Computed values

A (0001) slab of C40 niobium disilicide (11.0 Å slab) was studied in vdW-DF-C09, where its work function equals 4.0 eV. Experimentally, NbSi2 (P6222) has a work function of 4.34 eV.

Within PBEsol, the (110) surface of LaNiSi in I41md (4.4 Å film) is found to have a work function of 3.0 eV.

A (001) slab of monoclinic TiNbCu2 in P2/m, No. 10 (8.8 Å slab) was studied in PBE, where its work function equals 4.4 eV.

A (100)-oriented film of MoPt (film thickness ca. 11 Å, {0001} surface in the underlying hexagonal setting, Re substitution at the outermost Mo positions) was studied in SCAN, where its work function equals 5.5 eV.

Within r²SCAN, a (0001) slab of trigonal Ni9Al2Ge in P-3m1, No. 164 (12.2 Å slab) (remark: doubtful) is found to have a work function of 4.8 eV.

Within PBEsol, a (001) slab of monoclinic NiBi2 in C2/m, No. 12 (21.8 Å slab) is found to have a work function of 4.1 eV.

A (10-11) slab of trigonal tellurium in P3221, No. 154 (8.4 Å slab) was studied in PBEsol, where its work function equals 4.7 eV. Measurements on Te (P3121) find a work function of 4.8 eV (photoelectric).

Within PBE, a (11-20) slab of NiAs-type chromium(II) telluride (6.2 Å slab) is found to have a work function of 4.3 eV.

Within LDA, a sheet of TiSnS4 in C2/m (2 layers) is found to have a work function of 6.5 eV.

A (001) slab of B20-type manganese monogermanide (4.8 Å slab) was studied in PBEsol, where its work function equals 4.6 eV.

Within PBE+D3(BJ), a two-dimensional (2D) nanosheet of tetragonal MoOS in P4/nmm, No. 129 (number of layers: 2) is found to have a work function of 5.1 eV.

A (001) slab of cubic zirconium(III) nitride (11.4 Å slab) was studied in WC, where its work function equals 2.2 eV. Experimentally, ZrN (Fm-3m) has a work function of 3.9 eV.